Task: estimate the G0W0 from r²SCAN (with r²SCAN's spin-orbit coupling added) result for Mg3 Se1 Te2 [Cc].
Answer: calculated minimum direct band gap (G0W0+SOC) 3.85 eV and calculated minimum direct gap minus fundamental gap from G0W0 with spin-orbit coupling 0.00 eV

Task: estimate the G0W0 from r²SCAN (with r²SCAN's spin-orbit coupling added) result for orthorhombic silicon diselenide.
Answer: calculated minimum direct band gap (G0W0+SOC) 3.73 eV and calculated minimum direct gap minus fundamental gap from G0W0 with spin-orbit coupling 0.23 eV

Q: What does G0W0 from r²SCAN (with r²SCAN's spin-orbit coupling added) give for Mg1 Se3 Zn2 [Cc]?
A: The calculated minimum direct band gap (G0W0+SOC) is 3.14 eV and the calculated minimum direct gap minus fundamental gap from G0W0 with spin-orbit coupling is 0.00 eV.

Task: estimate the G0W0 from r²SCAN (with r²SCAN's spin-orbit coupling added) result for α-niobium dioxide.
Answer: calculated minimum direct band gap (G0W0+SOC) 1.39 eV and calculated minimum direct gap minus fundamental gap from G0W0 with spin-orbit coupling 0.14 eV

Q: What does G0W0 from r²SCAN (with r²SCAN's spin-orbit coupling added) give for LuZnGaO4 [R3m]?
A: The calculated minimum direct band gap (G0W0+SOC) is 4.50 eV and the calculated minimum direct gap minus fundamental gap from G0W0 with spin-orbit coupling is 0.03 eV.

Task: estimate the G0W0 from r²SCAN (with r²SCAN's spin-orbit coupling added) result for Ag1 Na2 P1 [Cmcm].
Answer: calculated minimum direct band gap (G0W0+SOC) 1.48 eV and calculated minimum direct gap minus fundamental gap from G0W0 with spin-orbit coupling 0.11 eV

Task: estimate the G0W0 from r²SCAN (with r²SCAN's spin-orbit coupling added) result for La1 Na1 Se2 [R-3m].
Answer: calculated minimum direct band gap (G0W0+SOC) 3.94 eV and calculated minimum direct gap minus fundamental gap from G0W0 with spin-orbit coupling 0.60 eV

Task: estimate the G0W0 from r²SCAN (with r²SCAN's spin-orbit coupling added) result for tetragonal perovskite strontium hafnate.
Answer: calculated minimum direct band gap (G0W0+SOC) 6.33 eV and calculated minimum direct gap minus fundamental gap from G0W0 with spin-orbit coupling 0.03 eV

Q: What does G0W0 from r²SCAN give for diaspore-type scandium oxyhydroxide?
A: The calculated minimum direct band gap (G0W0+SOC) is 7.66 eV and the calculated minimum direct gap minus fundamental gap from G0W0 with spin-orbit coupling is 0.06 eV.

Task: estimate the G0W0 from r²SCAN (with r²SCAN's spin-orbit coupling added) result for ordered Ge0.125Si0.875 [R-3m].
Answer: calculated minimum direct band gap (G0W0+SOC) 1.23 eV and calculated minimum direct gap minus fundamental gap from G0W0 with spin-orbit coupling 0.00 eV

Q: What does G0W0 from r²SCAN (with r²SCAN's spin-orbit coupling added) give for defect chalcopyrite zinc aluminum telluride?
A: The calculated minimum direct band gap (G0W0+SOC) is 2.74 eV and the calculated minimum direct gap minus fundamental gap from G0W0 with spin-orbit coupling is 0.00 eV.

Task: estimate the G0W0 from r²SCAN (with r²SCAN's spin-orbit coupling added) result for ordered Ga0.5Al0.5N [P3m1].
Answer: calculated minimum direct band gap (G0W0+SOC) 4.69 eV and calculated minimum direct gap minus fundamental gap from G0W0 with spin-orbit coupling 0.00 eV